DFT results

When the reaction RuCp(CO)2* → RuCp(CO)* + CO* on Ru(0001) is calculated with rev-vdW-DF2, the Ru–C distance in the transition state, breaking bond is 2.57 Å, the transition-state imaginary-mode wavenumber with immobile slab atoms, sign dropped is 140 cm⁻¹, the net QTAIM charge on the adsorbate in the transition state is -0.50 e and the zero-point vibrational energy correction to the forward reaction barrier is 0.00 eV.